Relaxed structures from a DFT study of the etch step (*N)2(*NH)Si(CF3) + HF(g) + H2O(g) → (*N)2SiF(CF3) + *NH2 + H2O(g) (HF breaking the Si-N back bond (to *NH), with H2O as the proton's relay) on β-Si3N4(0001) with 6.0 NH2 and 6.0 NH per nm²

They can include metastable forms, forms that only their symmetry keeps from distorting, and reference structures, such as a clean host or a free molecule. Many lattices were held, and may come from another functional. Learned potentials proposed many of the starting structures, and made any amorphous part.

A slab (1 C, 4 F, 46 H, 68 N, 1 O and 45 Si atoms), relaxed in r2SCAN+rVV10 with the first 60 atoms held:
165
Lattice="13.1581 0 0 -6.5791 11.3953 0 0 0 25" pbc="T T F"
H 10.907 0.976 6
H 6.859 1.361 6
H 1.971 1.461 6
H 4.328 4.775 6
H 0.28 5.159 6
H 8.55 5.26 6
H -2.251 8.573 6
H 6.859 8.958 6
H 1.971 9.058 6
H 4.546 1.866 6.36
H -0.657 2.727 6.36
H 9.269 3.005 6.359
H -2.033 5.664 6.36
H 5.922 6.525 6.36
H 2.689 6.803 6.359
H 4.546 9.463 6.36
H -0.657 10.323 6.36
H -3.89 10.602 6.359
N 8.772 0 7.197
Si 10.487 0.212 7.197
Si 7.731 1.379 7.197
Si 1.52 2.207 7.197
N -0.203 2.392 7.197
N 4.609 2.426 7.197
N 8.752 2.779 7.197
N 2.193 3.798 7.197
Si 3.908 4.011 7.197
Si 1.152 5.177 7.197
Si 8.099 6.006 7.197
N -1.97 6.225 7.197
N 6.376 6.191 7.197
N 2.173 6.577 7.197
N -4.386 7.597 7.197
Si -2.672 7.809 7.197
Si 7.731 8.975 7.197
Si 1.52 9.804 7.197
N -0.203 9.989 7.197
N 4.609 10.023 7.197
N -4.406 10.375 7.197
N 4.386 0 8.649
N 10.985 1.02 8.649
N 1.97 1.372 8.649
N 6.783 1.406 8.649
Si 5.059 1.591 8.649
Si -1.152 2.42 8.649
Si 9.251 3.586 8.649
N -2.193 3.799 8.649
N 4.406 4.818 8.649
N 0.203 5.205 8.649
N 8.549 5.171 8.649
Si -1.52 5.389 8.649
Si 5.427 6.218 8.649
Si 2.672 7.384 8.649
N 4.386 7.597 8.649
N -2.173 8.617 8.649
N 1.97 8.969 8.649
N 6.782 9.003 8.649
Si 5.059 9.188 8.649
Si -1.152 10.017 8.649
Si -3.908 11.183 8.649
Si 10.491 0.197 10.089
Si 7.738 1.388 10.101
Si 1.508 2.211 10.093
N -0.219 2.39 10.099
N 4.609 2.412 10.094
N 8.763 2.79 10.1
N 2.19 3.799 10.122
Si 3.912 4.001 10.1
Si 1.158 5.192 10.101
Si 8.086 6.006 10.106
N -1.96 6.214 10.092
N 6.359 6.187 10.096
N 2.18 6.592 10.097
N -4.387 7.597 10.123
Si -2.668 7.798 10.101
Si 7.737 8.985 10.101
Si 1.504 9.803 10.104
N -0.219 9.987 10.094
N 4.619 10.011 10.096
N -4.404 10.39 10.093
N 2.196 11.393 10.124
N 10.993 1.008 11.55
N 6.788 1.396 11.544
Si 5.074 1.578 11.548
N 1.951 1.371 11.552
Si -1.168 2.422 11.553
Si 9.239 3.608 11.565
N 4.399 4.804 11.553
N 0.216 5.215 11.554
N 8.54 5.185 11.561
Si -1.505 5.397 11.558
Si 5.418 6.199 11.56
Si 2.666 7.402 11.56
N 4.386 7.593 11.65
N -2.174 8.602 11.551
N 1.951 8.974 11.559
N 6.794 9.016 11.553
Si 5.079 9.175 11.553
Si -1.166 10.001 11.556
Si -3.912 11.185 11.558
N -2.197 11.39 11.642
N -2.193 3.805 11.652
Si 10.427 0.191 12.948
N 4.555 2.454 12.918
N 8.724 2.727 12.924
N 6.42 6.193 12.942
N -2.002 6.265 12.938
N 2.161 6.54 12.948
N -0.168 10.001 12.943
N 4.557 10.044 12.936
N -4.433 10.346 12.944
Si 7.7 1.37 13.022
Si 1.526 2.236 12.972
N -0.178 2.42 12.967
Si 3.9 4.026 13.019
Si 1.141 5.176 13.021
Si 8.117 6.005 13.038
Si -2.685 7.833 13.021
Si 7.719 8.963 13.022
Si 1.523 9.795 13.029
N 8.753 0.001 13.145
N 2.19 3.803 13.142
N -4.388 7.604 13.161
H -0.456 3.192 13.586
H -2.421 5.632 13.621
H 2.903 6.512 13.648
H 6.076 6.858 13.637
H 4.115 9.409 13.606
H -0.521 10.659 13.639
H 4.497 1.862 13.738
H -3.712 10.338 13.666
H 9.208 2.918 13.803
H 12.011 1.291 14.302
N 6.718 1.277 14.434
N 4.319 4.896 14.442
N 0.144 5.044 14.416
N -2.262 8.731 14.428
N 6.709 8.849 14.418
N 11.05 0.966 14.463
N 8.696 5.251 14.463
N 2.12 9.037 14.453
H 5.294 5.102 14.608
H -0.527 5.772 14.614
H -1.289 8.925 14.615
H 6.07 9.613 14.581
C 1.845 1.409 14.724
H 6.257 2.131 14.718
H 1.806 8.105 14.683
H 8.537 4.312 14.8
H 10.433 1.779 14.908
F 3.057 0.851 14.989
F 0.916 0.487 15.091
H 11.049 0.256 15.197
H 7.24 0.903 15.225
H 8.909 5.872 15.23
H 3.852 4.585 15.284
H 0.593 4.694 15.252
H -2.764 8.488 15.272
H 7.216 8.626 15.266
H 2.124 9.654 15.262
F 9.54 2.588 15.587
F 1.71 2.412 15.656
H 9.092 1.216 16.255
O 8.9 0.264 16.492
H 8.803 0.258 17.448

A slab (1 C, 3 F, 43 H, 68 N and 45 Si atoms), relaxed in r2SCAN+rVV10 with the first 60 atoms held:
160
Lattice="13.1581 0 0 -6.5791 11.3953 0 0 0 25" pbc="T T F"
H 10.907 0.976 6
H 6.859 1.361 6
H 1.971 1.461 6
H 4.328 4.775 6
H 0.28 5.159 6
H 8.55 5.26 6
H -2.251 8.573 6
H 6.859 8.958 6
H 1.971 9.058 6
H 4.546 1.866 6.36
H -0.657 2.727 6.36
H 9.269 3.005 6.359
H -2.033 5.664 6.36
H 5.922 6.525 6.36
H 2.689 6.803 6.359
H 4.546 9.463 6.36
H -0.657 10.323 6.36
H -3.89 10.602 6.359
N 8.772 0 7.197
Si 10.487 0.212 7.197
Si 7.731 1.379 7.197
Si 1.52 2.207 7.197
N -0.203 2.392 7.197
N 4.609 2.426 7.197
N 8.752 2.779 7.197
N 2.193 3.798 7.197
Si 3.908 4.011 7.197
Si 1.152 5.177 7.197
Si 8.099 6.006 7.197
N -1.97 6.225 7.197
N 6.376 6.191 7.197
N 2.173 6.577 7.197
N -4.386 7.597 7.197
Si -2.672 7.809 7.197
Si 7.731 8.975 7.197
Si 1.52 9.804 7.197
N -0.203 9.989 7.197
N 4.609 10.023 7.197
N -4.406 10.375 7.197
N 4.386 0 8.649
N 10.985 1.02 8.649
N 1.97 1.372 8.649
N 6.783 1.406 8.649
Si 5.059 1.591 8.649
Si -1.152 2.42 8.649
Si 9.251 3.586 8.649
N -2.193 3.799 8.649
N 4.406 4.818 8.649
N 0.203 5.205 8.649
N 8.549 5.171 8.649
Si -1.52 5.389 8.649
Si 5.427 6.218 8.649
Si 2.672 7.384 8.649
N 4.386 7.597 8.649
N -2.173 8.617 8.649
N 1.97 8.969 8.649
N 6.782 9.003 8.649
Si 5.059 9.188 8.649
Si -1.152 10.017 8.649
Si -3.908 11.183 8.649
N 8.773 -0.001 10.129
Si 10.493 0.199 10.102
Si 7.74 1.389 10.101
Si 1.506 2.212 10.093
N -0.219 2.388 10.098
N 4.614 2.414 10.095
N 8.759 2.794 10.095
N 2.192 3.8 10.126
Si 3.913 4.001 10.101
Si 1.158 5.192 10.101
Si 8.085 6.007 10.102
N -1.962 6.211 10.094
N 6.36 6.189 10.095
N 2.181 6.591 10.095
N -4.386 7.597 10.128
Si -2.666 7.797 10.102
Si 7.737 8.986 10.102
Si 1.506 9.804 10.102
N -0.218 9.988 10.093
N 4.618 10.01 10.094
N -4.399 10.389 10.094
Si 5.078 1.582 11.549
N 10.985 1.002 11.556
N 1.961 1.374 11.55
N 6.796 1.415 11.554
Si -1.172 2.406 11.556
Si 9.244 3.606 11.556
N -2.193 3.8 11.649
N 4.408 4.803 11.554
N 0.215 5.217 11.554
N 8.533 5.18 11.556
Si -1.504 5.389 11.558
Si 5.417 6.207 11.558
Si 2.668 7.401 11.557
N 4.386 7.597 11.647
N -2.171 8.601 11.553
N 1.951 8.973 11.555
N 6.795 9.018 11.555
Si 5.076 9.185 11.557
Si -1.163 10.001 11.554
Si -3.907 11.189 11.555
N -2.191 11.393 11.643
N -0.167 2.411 12.946
N 4.563 2.456 12.924
N 8.75 2.729 12.936
N 6.419 6.214 12.941
N -2.012 6.258 12.937
N 2.17 6.525 12.938
N -0.158 10.012 12.935
N 4.56 10.052 12.934
N -4.419 10.346 12.942
Si 10.472 0.226 13.022
Si 7.724 1.366 13.016
Si 1.522 2.232 12.971
Si 3.9 4.027 13.017
Si 1.14 5.166 13.019
Si 8.117 6.016 13.02
Si -2.682 7.83 13.022
Si 7.72 8.974 13.024
Si 1.536 9.804 13.019
N 2.195 3.797 13.149
N 8.766 0 13.179
N -4.388 7.608 13.175
H 9.507 2.683 13.621
H -0.502 3.095 13.626
H -2.421 5.627 13.627
H 2.92 6.488 13.63
H 6.085 6.902 13.62
H 4.166 9.418 13.63
H -0.518 10.666 13.63
H 4.414 1.842 13.716
H -3.699 10.337 13.664
N 10.899 1.129 14.431
N 6.733 1.317 14.436
N 4.324 4.903 14.437
N 0.152 5.063 14.424
N 8.685 5.187 14.424
N -2.244 8.727 14.428
N 6.711 8.879 14.423
N 2.094 8.976 14.428
H 11.883 1.276 14.61
H 8.384 4.231 14.558
H 5.296 5.135 14.587
H -0.509 5.801 14.616
H 1.776 8.028 14.575
H -1.264 8.909 14.593
H 6.089 9.663 14.567
C 1.845 1.411 14.728
H 6.191 2.142 14.655
F 3.071 0.866 14.993
F 0.936 0.48 15.102
H 10.427 0.816 15.27
H 7.225 0.995 15.26
H 3.867 4.596 15.285
H 0.608 4.72 15.259
H 8.63 5.718 15.283
H -2.72 8.455 15.277
H 7.234 8.694 15.271
H 2.058 9.517 15.281
F 1.707 2.415 15.659

A slab (1 C, 4 F, 46 H, 68 N, 1 O and 45 Si atoms), relaxed in r2SCAN+rVV10 with the first 60 atoms held:
165
Lattice="13.1581 0 0 -6.5791 11.3953 0 0 0 25" pbc="T T F"
H 10.907 0.976 6
H 6.859 1.361 6
H 1.971 1.461 6
H 4.328 4.775 6
H 0.28 5.159 6
H 8.55 5.26 6
H -2.251 8.573 6
H 6.859 8.958 6
H 1.971 9.058 6
H 4.546 1.866 6.36
H -0.657 2.727 6.36
H 9.269 3.005 6.359
H -2.033 5.664 6.36
H 5.922 6.525 6.36
H 2.689 6.803 6.359
H 4.546 9.463 6.36
H -0.657 10.323 6.36
H -3.89 10.602 6.359
N 8.772 0 7.197
Si 10.487 0.212 7.197
Si 7.731 1.379 7.197
Si 1.52 2.207 7.197
N -0.203 2.392 7.197
N 4.609 2.426 7.197
N 8.752 2.779 7.197
N 2.193 3.798 7.197
Si 3.908 4.011 7.197
Si 1.152 5.177 7.197
Si 8.099 6.006 7.197
N -1.97 6.225 7.197
N 6.376 6.191 7.197
N 2.173 6.577 7.197
N -4.386 7.597 7.197
Si -2.672 7.809 7.197
Si 7.731 8.975 7.197
Si 1.52 9.804 7.197
N -0.203 9.989 7.197
N 4.609 10.023 7.197
N -4.406 10.375 7.197
N 4.386 0 8.649
N 10.985 1.02 8.649
N 1.97 1.372 8.649
N 6.783 1.406 8.649
Si 5.059 1.591 8.649
Si -1.152 2.42 8.649
Si 9.251 3.586 8.649
N -2.193 3.799 8.649
N 4.406 4.818 8.649
N 0.203 5.205 8.649
N 8.549 5.171 8.649
Si -1.52 5.389 8.649
Si 5.427 6.218 8.649
Si 2.672 7.384 8.649
N 4.386 7.597 8.649
N -2.173 8.617 8.649
N 1.97 8.969 8.649
N 6.782 9.003 8.649
Si 5.059 9.188 8.649
Si -1.152 10.017 8.649
Si -3.908 11.183 8.649
N 8.774 -0.001 10.134
Si 10.491 0.197 10.091
Si 7.739 1.393 10.104
Si 1.508 2.21 10.092
N -0.219 2.384 10.099
N 4.616 2.412 10.096
N 8.764 2.792 10.101
N 2.191 3.797 10.118
Si 3.911 3.999 10.098
Si 1.158 5.19 10.102
Si 8.086 6.006 10.108
N -1.959 6.213 10.095
N 6.359 6.188 10.09
N 2.175 6.594 10.094
N -4.387 7.598 10.118
Si -2.668 7.798 10.102
Si 7.739 8.984 10.1
Si 1.503 9.804 10.103
N -0.219 9.99 10.095
N 4.618 10.011 10.094
N -4.401 10.39 10.094
N 4.398 4.803 11.548
Si 5.41 6.204 11.546
Si 5.081 9.173 11.549
N 10.99 1.003 11.554
N 1.954 1.372 11.551
N 6.8 1.405 11.559
Si 5.08 1.58 11.551
Si -1.169 2.418 11.554
Si 9.242 3.617 11.564
N -2.19 3.803 11.643
N 0.219 5.209 11.556
N 8.533 5.187 11.565
Si -1.501 5.392 11.558
Si 2.662 7.402 11.556
N 4.379 7.596 11.635
N -2.173 8.601 11.553
N 1.946 8.978 11.562
N 6.795 9.02 11.551
Si -1.168 10 11.555
Si -3.911 11.185 11.559
N -2.195 11.393 11.644
N 4.565 2.457 12.923
N 8.764 2.722 12.93
N 6.404 6.208 12.919
N -1.994 6.264 12.937
N 2.166 6.533 12.941
N -0.167 10.019 12.94
N 4.553 10.036 12.932
N -4.432 10.347 12.946
Si 10.439 0.188 12.959
Si 7.723 1.384 13.029
Si 1.526 2.236 12.969
N -0.177 2.407 12.965
Si 3.902 4.029 13.016
Si 1.14 5.172 13.028
Si 8.095 6.017 13.047
Si -2.684 7.826 13.024
Si 7.722 8.96 13.023
Si 1.52 9.797 13.029
N 2.195 3.799 13.136
N -4.384 7.603 13.143
N 8.76 0.001 13.198
H -0.48 3.147 13.609
H 2.917 6.492 13.631
H 6.049 6.843 13.633
H 4.148 9.395 13.615
H -0.535 10.656 13.645
H 4.434 1.851 13.724
H -2.237 5.646 13.706
H -3.713 10.331 13.671
H 9.3 2.952 13.774
H 12.103 1.108 14.317
N 4.321 4.903 14.436
N 0.186 5.032 14.439
N -2.255 8.721 14.435
N 6.718 8.841 14.42
N 2.087 8.978 14.439
N 11.101 0.941 14.466
N 6.745 1.341 14.453
N 8.435 5.279 14.537
H 5.293 5.116 14.615
H 1.778 8.023 14.57
H -1.268 8.869 14.592
H 6.135 9.632 14.646
C 1.852 1.412 14.724
H 6.205 2.172 14.657
H 8.246 4.304 14.705
H -0.496 5.702 14.759
H 10.681 1.936 14.865
F 3.069 0.861 14.986
F 0.931 0.481 15.095
H 9.214 5.58 15.112
H 11.003 0.267 15.224
H 0.606 4.547 15.219
H 7.209 8.509 15.241
H 7.268 1.071 15.278
F 10.233 3.047 15.339
H 3.835 4.617 15.277
H -2.691 8.354 15.273
H 1.984 9.509 15.294
F 1.713 2.412 15.656
H -2.4 4.457 15.946
O -2.206 5.395 16.204
H -2.407 5.443 17.142

A slab (1 C, 3 F, 43 H, 68 N and 45 Si atoms), relaxed in r2SCAN+rVV10 with the first 60 atoms held:
160
Lattice="13.1581 0 0 -6.5791 11.3953 0 0 0 25" pbc="T T F"
H 10.907 0.976 6
H 6.859 1.361 6
H 1.971 1.461 6
H 4.328 4.775 6
H 0.28 5.159 6
H 8.55 5.26 6
H -2.251 8.573 6
H 6.859 8.958 6
H 1.971 9.058 6
H 4.546 1.866 6.36
H -0.657 2.727 6.36
H 9.269 3.005 6.359
H -2.033 5.664 6.36
H 5.922 6.525 6.36
H 2.689 6.803 6.359
H 4.546 9.463 6.36
H -0.657 10.323 6.36
H -3.89 10.602 6.359
N 8.772 0 7.197
Si 10.487 0.212 7.197
Si 7.731 1.379 7.197
Si 1.52 2.207 7.197
N -0.203 2.392 7.197
N 4.609 2.426 7.197
N 8.752 2.779 7.197
N 2.193 3.798 7.197
Si 3.908 4.011 7.197
Si 1.152 5.177 7.197
Si 8.099 6.006 7.197
N -1.97 6.225 7.197
N 6.376 6.191 7.197
N 2.173 6.577 7.197
N -4.386 7.597 7.197
Si -2.672 7.809 7.197
Si 7.731 8.975 7.197
Si 1.52 9.804 7.197
N -0.203 9.989 7.197
N 4.609 10.023 7.197
N -4.406 10.375 7.197
N 4.386 0 8.649
N 10.985 1.02 8.649
N 1.97 1.372 8.649
N 6.783 1.406 8.649
Si 5.059 1.591 8.649
Si -1.152 2.42 8.649
Si 9.251 3.586 8.649
N -2.193 3.799 8.649
N 4.406 4.818 8.649
N 0.203 5.205 8.649
N 8.549 5.171 8.649
Si -1.52 5.389 8.649
Si 5.427 6.218 8.649
Si 2.672 7.384 8.649
N 4.386 7.597 8.649
N -2.173 8.617 8.649
N 1.97 8.969 8.649
N 6.782 9.003 8.649
Si 5.059 9.188 8.649
Si -1.152 10.017 8.649
Si -3.908 11.183 8.649
N 8.772 -0.001 10.128
Si 10.492 0.199 10.102
Si 7.74 1.39 10.101
Si 1.506 2.212 10.093
N -0.219 2.388 10.098
N 4.614 2.414 10.095
N 8.759 2.794 10.095
N 2.192 3.8 10.126
Si 3.913 4.002 10.101
Si 1.158 5.192 10.101
Si 8.085 6.007 10.102
N -1.962 6.211 10.094
N 6.36 6.189 10.095
N 2.182 6.591 10.095
N -4.386 7.597 10.127
Si -2.666 7.797 10.102
Si 7.737 8.986 10.102
Si 1.506 9.804 10.102
N -0.218 9.989 10.093
N 4.618 10.01 10.094
N -4.4 10.39 10.094
Si 5.078 1.583 11.549
N 10.984 1.002 11.556
N 1.961 1.375 11.55
N 6.796 1.416 11.553
Si -1.172 2.405 11.556
Si 9.244 3.606 11.556
N -2.193 3.799 11.648
N 4.407 4.803 11.554
N 0.215 5.217 11.554
N 8.534 5.18 11.556
Si -1.505 5.388 11.558
Si 5.417 6.208 11.558
Si 2.668 7.402 11.558
N 4.386 7.598 11.648
N -2.171 8.601 11.553
N 1.952 8.974 11.556
N 6.796 9.018 11.555
Si 5.077 9.186 11.558
Si -1.163 10.002 11.554
Si -3.907 11.189 11.556
N -2.191 11.394 11.643
N -0.168 2.409 12.946
N 4.562 2.456 12.924
N 8.749 2.731 12.937
N 6.419 6.214 12.941
N -2.013 6.258 12.936
N 2.169 6.525 12.939
N -0.158 10.014 12.935
N 4.565 10.054 12.936
N -4.419 10.346 12.942
Si 10.473 0.227 13.024
Si 7.725 1.366 13.016
Si 1.521 2.233 12.971
Si 3.9 4.027 13.017
Si 1.139 5.165 13.02
Si 8.117 6.017 13.019
Si -2.682 7.83 13.021
Si 7.72 8.973 13.024
Si 1.536 9.805 13.02
N 2.195 3.797 13.149
N 8.767 0.001 13.179
N -4.387 7.608 13.175
H 9.506 2.684 13.621
H -0.506 3.089 13.629
H -2.423 5.627 13.626
H 2.919 6.487 13.63
H 6.085 6.902 13.62
H 4.174 9.42 13.633
H -0.519 10.665 13.63
H 4.409 1.842 13.715
H -3.7 10.339 13.665
N 10.896 1.129 14.435
N 6.733 1.316 14.436
N 4.324 4.904 14.436
N 0.15 5.063 14.423
N 8.684 5.188 14.425
N -2.24 8.726 14.427
N 6.713 8.877 14.424
N 2.093 8.977 14.428
H 11.877 1.274 14.628
H 8.379 4.234 14.562
H 5.296 5.138 14.583
H -0.513 5.8 14.612
H 1.777 8.029 14.576
H -1.26 8.906 14.589
H 6.096 9.664 14.576
C 1.842 1.412 14.728
H 6.189 2.139 14.657
F 3.068 0.87 14.995
F 0.933 0.479 15.098
H 10.412 0.826 15.27
H 7.221 0.987 15.259
H 3.871 4.596 15.286
H 0.604 4.723 15.26
H 8.625 5.722 15.282
H -2.714 8.452 15.277
H 7.235 8.681 15.27
H 2.056 9.518 15.282
F 1.7 2.415 15.659

A slab (1 C, 4 F, 46 H, 68 N, 1 O and 45 Si atoms), relaxed in r2SCAN+rVV10 with the first 60 atoms held:
165
Lattice="13.1581 0 0 -6.5791 11.3953 0 0 0 25" pbc="T T F"
H 10.907 0.976 6
H 6.859 1.361 6
H 1.971 1.461 6
H 4.328 4.775 6
H 0.28 5.159 6
H 8.55 5.26 6
H -2.251 8.573 6
H 6.859 8.958 6
H 1.971 9.058 6
H 4.546 1.866 6.36
H -0.657 2.727 6.36
H 9.269 3.005 6.359
H -2.033 5.664 6.36
H 5.922 6.525 6.36
H 2.689 6.803 6.359
H 4.546 9.463 6.36
H -0.657 10.323 6.36
H -3.89 10.602 6.359
N 8.772 0 7.197
Si 10.487 0.212 7.197
Si 7.731 1.379 7.197
Si 1.52 2.207 7.197
N -0.203 2.392 7.197
N 4.609 2.426 7.197
N 8.752 2.779 7.197
N 2.193 3.798 7.197
Si 3.908 4.011 7.197
Si 1.152 5.177 7.197
Si 8.099 6.006 7.197
N -1.97 6.225 7.197
N 6.376 6.191 7.197
N 2.173 6.577 7.197
N -4.386 7.597 7.197
Si -2.672 7.809 7.197
Si 7.731 8.975 7.197
Si 1.52 9.804 7.197
N -0.203 9.989 7.197
N 4.609 10.023 7.197
N -4.406 10.375 7.197
N 4.386 0 8.649
N 10.985 1.02 8.649
N 1.97 1.372 8.649
N 6.783 1.406 8.649
Si 5.059 1.591 8.649
Si -1.152 2.42 8.649
Si 9.251 3.586 8.649
N -2.193 3.799 8.649
N 4.406 4.818 8.649
N 0.203 5.205 8.649
N 8.549 5.171 8.649
Si -1.52 5.389 8.649
Si 5.427 6.218 8.649
Si 2.672 7.384 8.649
N 4.386 7.597 8.649
N -2.173 8.617 8.649
N 1.97 8.969 8.649
N 6.782 9.003 8.649
Si 5.059 9.188 8.649
Si -1.152 10.017 8.649
Si -3.908 11.183 8.649
Si 10.489 0.193 10.086
Si 7.739 1.389 10.103
Si 1.514 2.211 10.093
N -0.212 2.383 10.094
N 4.618 2.414 10.096
N 8.761 2.788 10.095
N 2.193 3.8 10.122
Si 3.914 4.002 10.101
Si 1.153 5.187 10.109
Si 8.09 6.009 10.103
N -1.965 6.219 10.095
N 6.361 6.186 10.096
N 2.176 6.592 10.101
N -4.389 7.601 10.108
Si -2.671 7.806 10.098
Si 7.739 8.987 10.098
Si 1.503 9.798 10.105
N -0.218 9.992 10.095
N 4.613 10.005 10.097
N -4.406 10.395 10.094
N 2.193 11.39 10.134
N 10.991 1.002 11.542
Si -1.168 2.419 11.539
Si 9.254 3.615 11.547
N -2.201 8.635 11.536
N 6.793 9.018 11.548
N 4.383 0.008 11.647
N 1.955 1.377 11.554
N 6.802 1.412 11.561
Si 5.082 1.586 11.553
N -2.186 3.799 11.605
N 4.408 4.799 11.556
N 0.211 5.198 11.57
N 8.555 5.189 11.551
Si -1.516 5.396 11.56
Si 5.43 6.195 11.567
Si 2.667 7.391 11.57
N 1.951 8.969 11.566
Si 5.081 9.169 11.553
Si -1.172 10.01 11.552
Si -3.913 11.189 11.56
N 4.389 7.586 11.658
Si 10.441 0.189 12.94
N -0.183 2.397 12.947
N 4.568 2.453 12.933
N 8.794 2.709 12.916
N 6.431 6.18 12.95
N -2.006 6.273 12.93
N -0.167 10.023 12.936
N 4.564 10.041 12.939
N -4.44 10.355 12.949
Si 7.728 1.386 13.03
Si 1.511 2.233 12.974
Si 3.899 4.022 13.016
Si 1.138 5.165 13.034
Si 8.137 6.008 13.042
N 2.181 6.518 12.964
Si -2.683 7.832 13.005
Si 7.724 8.959 13.014
Si 1.52 9.801 13.026
N 2.194 3.79 13.128
N -4.38 7.608 13.107
N 8.765 0.002 13.184
H 2.964 6.438 13.617
H 6.1 6.865 13.633
H 4.136 9.408 13.617
H -0.525 10.664 13.644
H 4.384 1.832 13.712
H -0.626 2.92 13.703
H 9.315 2.996 13.74
H -1.413 6.05 13.736
H -3.721 10.336 13.672
N 4.299 4.905 14.44
N -2.249 8.707 14.423
N 6.729 8.809 14.414
N 2.094 8.988 14.436
N 11.073 0.947 14.475
N 6.768 1.356 14.462
N 8.51 5.231 14.523
N 0.161 5.291 14.455
H 1.808 8.024 14.548
H 12.057 0.703 14.599
H 11.036 2.035 14.598
H 6.158 2.154 14.587
H 5.266 5.147 14.606
H -1.269 8.881 14.595
C 1.824 1.416 14.732
H 8 4.376 14.707
H 9.492 5.062 14.724
H 6.109 9.568 14.652
H -0.485 4.559 14.752
F 11.042 3.418 14.937
F 3.044 0.874 15.004
F 0.91 0.466 15.096
H 7.224 8.473 15.231
H 10.537 0.595 15.271
H 7.363 1.275 15.282
H 3.837 4.585 15.281
H 0.673 5.616 15.266
H -2.713 8.375 15.26
H 1.968 9.51 15.294
F 1.661 2.408 15.657
H 9.922 2.808 16.017
O 9.27 2.177 16.409
H 9.075 2.519 17.285

A slab (1 C, 4 F, 46 H, 68 N, 1 O and 45 Si atoms), relaxed in r2SCAN+rVV10 with the first 60 atoms held:
165
Lattice="13.1581 0 0 -6.5791 11.3953 0 0 0 25" pbc="T T F"
H 10.907 0.976 6
H 6.859 1.361 6
H 1.971 1.461 6
H 4.328 4.775 6
H 0.28 5.159 6
H 8.55 5.26 6
H -2.251 8.573 6
H 6.859 8.958 6
H 1.971 9.058 6
H 4.546 1.866 6.36
H -0.657 2.727 6.36
H 9.269 3.005 6.359
H -2.033 5.664 6.36
H 5.922 6.525 6.36
H 2.689 6.803 6.359
H 4.546 9.463 6.36
H -0.657 10.323 6.36
H -3.89 10.602 6.359
N 8.772 0 7.197
Si 10.487 0.212 7.197
Si 7.731 1.379 7.197
Si 1.52 2.207 7.197
N -0.203 2.392 7.197
N 4.609 2.426 7.197
N 8.752 2.779 7.197
N 2.193 3.798 7.197
Si 3.908 4.011 7.197
Si 1.152 5.177 7.197
Si 8.099 6.006 7.197
N -1.97 6.225 7.197
N 6.376 6.191 7.197
N 2.173 6.577 7.197
N -4.386 7.597 7.197
Si -2.672 7.809 7.197
Si 7.731 8.975 7.197
Si 1.52 9.804 7.197
N -0.203 9.989 7.197
N 4.609 10.023 7.197
N -4.406 10.375 7.197
N 4.386 0 8.649
N 10.985 1.02 8.649
N 1.97 1.372 8.649
N 6.783 1.406 8.649
Si 5.059 1.591 8.649
Si -1.152 2.42 8.649
Si 9.251 3.586 8.649
N -2.193 3.799 8.649
N 4.406 4.818 8.649
N 0.203 5.205 8.649
N 8.549 5.171 8.649
Si -1.52 5.389 8.649
Si 5.427 6.218 8.649
Si 2.672 7.384 8.649
N 4.386 7.597 8.649
N -2.173 8.617 8.649
N 1.97 8.969 8.649
N 6.782 9.003 8.649
Si 5.059 9.188 8.649
Si -1.152 10.017 8.649
Si -3.908 11.183 8.649
Si 10.488 0.195 10.085
Si 7.736 1.391 10.104
Si 1.51 2.211 10.093
N -0.216 2.386 10.095
N 4.614 2.41 10.097
N 8.759 2.79 10.095
N 2.192 3.797 10.121
Si 3.913 3.999 10.101
Si 1.158 5.19 10.107
Si 8.086 6.008 10.106
N -1.957 6.216 10.095
N 6.358 6.188 10.095
N 2.179 6.594 10.094
N -4.385 7.598 10.118
Si -2.666 7.798 10.103
Si 7.74 8.985 10.101
Si 1.501 9.803 10.103
N -0.223 9.988 10.098
N 4.619 10.011 10.096
N -4.401 10.392 10.096
N 2.192 11.394 10.13
N 10.988 1.006 11.539
Si -1.175 2.422 11.539
Si 9.244 3.615 11.55
N 1.941 1.372 11.559
N 6.797 1.408 11.56
Si 5.076 1.58 11.554
N -2.192 3.806 11.615
N 4.399 4.799 11.554
N 0.224 5.211 11.565
N 8.533 5.184 11.559
Si -1.495 5.388 11.552
Si 5.413 6.2 11.558
Si 2.67 7.406 11.551
N 4.388 7.6 11.643
N -2.169 8.591 11.561
N 1.953 8.981 11.559
N 6.799 9.018 11.554
Si 5.086 9.178 11.554
Si -1.17 9.998 11.563
Si -3.917 11.187 11.564
N -2.199 11.392 11.65
Si 10.438 0.197 12.941
N 4.551 2.454 12.927
N 8.785 2.707 12.915
N -2.013 6.242 12.937
N 6.404 6.195 12.941
N 2.173 6.541 12.929
N -0.165 10.017 12.945
N 4.57 10.053 12.941
Si 7.724 1.384 13.03
Si 1.497 2.242 12.972
N -0.199 2.415 12.953
Si 3.889 4.029 13.023
Si 1.15 5.186 13.048
Si 8.098 6.004 13.045
Si -2.687 7.811 13.028
Si 7.724 8.953 13.025
Si 1.523 9.796 13.029
N -4.432 10.342 12.951
N 2.18 3.795 13.143
N 8.773 7.592 13.141
N 8.764 0.001 13.185
H 2.903 6.525 13.64
H 6.062 6.862 13.634
H 4.147 9.416 13.62
H -0.514 10.671 13.647
H 4.368 1.838 13.711
H -0.606 3.039 13.651
H 9.313 2.996 13.739
H -2.173 5.598 13.708
H -3.713 10.332 13.674
N 4.29 4.902 14.443
N -2.256 8.697 14.439
N 6.723 8.818 14.422
N 2.099 8.986 14.44
N 11.059 0.989 14.465
N 6.758 1.349 14.458
N 8.393 5.206 14.534
N 0.321 5.27 14.536
H 12.055 0.793 14.578
H 6.138 2.14 14.583
H 10.961 2.071 14.571
H 7.844 4.36 14.647
H 1.789 8.036 14.599
H -1.282 8.9 14.614
C 1.788 1.422 14.73
H 5.248 5.141 14.654
H -0.395 5.972 14.651
H 6.116 9.586 14.663
H 9.337 4.976 14.832
F 10.801 3.468 14.922
F 3.012 0.907 15.028
F 0.886 0.455 15.076
H 0.108 4.454 15.09
H 7.203 8.461 15.238
H 10.548 0.625 15.273
H 7.348 1.268 15.283
H 3.747 4.684 15.268
H -2.741 8.425 15.284
H 2.019 9.537 15.286
F 1.581 2.413 15.652
H 9.792 2.739 16.018
O 9.217 2.051 16.44
H 9.077 2.349 17.342
